Simulation summary

Co5 Pd1 Pt2 (Pmm2, #25); r2SCAN; density of states within about 0.4 eV of the Fermi level: 0.832 states/eV per atom; spin polarisation near the Fermi level: -63.84 %; largest spin moment on one atom: 2.127 μB
(11-20) B4 Hf1 Zr1 surface (P6/mmm, #191), d_slab = 9.4 Å; HISS+SOC; calculated band gap: 0.00 eV
Ba1 Mn1 O6 W1 (P312, #149), neutral O monovacancy (V_{O}), 27-atom host supercell; HSE06; mean outward shift of the defect site's first shell of neighbours: 0.247 Å; largest shift of a host atom: 0.474 Å
Hf2 S3, slab cut parallel to the (010) plane, thickness ≈ 11 Å, O substituted for the outermost S; HSE06; work function: 3.05 eV